Computed values

hafnium [P6₃/mmc, No. 194], tungsten at a substitutional site (W(Hf)) by r2SCAN meta-GGA => magnetic moment on the W atom 0.0 μB, relaxation volume -7.7 Å^3, shortest W-Hf interatomic distance 2.93 angstrom
copper [Fm3̄m, No. 225], W solute atom at the (100) surface, unreconstructed, with the step along [011], on the vicinal (9 -1 1) surface with terraces 11.4 Å wide, one W per 7.6 Å of step, with W as an adatom on the terrace by RPBE on rescaled PBEsol geometries (remark: relaxed with another moment than this method's) => magnetic moment on the W atom 2.4 μB